| crystal | symmetry | system | functional | minimum distance between the two cadmium atoms [Å] |
|---|---|---|---|---|
| Mg7CdGe4O16 | P2/m, #10 | dopants on mutually distant sites | HSE06 | 5.886 |
| In2CdGa5Se6S2 | Cm, #8 | pair arrangement: intermediate | r2SCAN+D3(BJ) | 3.837 |
| Mg2Zn5CdSe8 | P1 | close pair | HSE06 | 4.210 |
| CdIn5Al2Sb8 | C2, #5 | near pair | r²SCAN | 4.539 |
| Sr4Mg2In6Al7Cd | P-42m, #111 | dopants on mutually distant sites | r²SCAN | 6.510 |
| V8CdIr7 | C2/m, #12 | dopants on mutually distant sites | r²SCAN | 4.596 |
| Sc25Cd2N27 | Immm | close pair | r²SCAN | 3.217 |